Computed values

We ran DFT-r2SCAN on N occupying the oxygen site in underdense a-InGaZnO4 (ρ = 4.75 g cm⁻³) (charge 0, with N bonded to Ga at 1.88 Å, Zn at 1.92 Å, Zn at 2.03 Å) (remark: a learned potential made the glass) and found that its atoms-in-molecules (AIM) charge on that nitrogen atom is -1.14 e.